DFT results

the decomposition step of surface-bound cyclic CH(O)CHCHCHCHCH to cyclic CCHCH(O)CHCHCH plus adsorbed H on Ru(0001) was studied in rev-vdW-DF2 (remark: not checked against measurements), where its ΔE$_r$ (each adsorbed species calculated separately) equals 0.31 eV.